| Formula | Space group | Functional | Remark | Heat of formation [eV/atom] |
|---|---|---|---|---|
| WCu4 | I4/mmm | optB88-vdW | doubtful: it includes the strain energy of another functional's geometry | 0.2 |
| CsNaCdO2 | C2/m | r2SCAN+D3(BJ)-ATM | doubtful: it includes the strain energy of another functional's geometry | -1.3 |
| Ba3O2Te | P-3m1 | HSE06 | - | -2.2 |
| Sc6Ru2LiAg3 | I4mm | r²SCAN | - | -0.4 |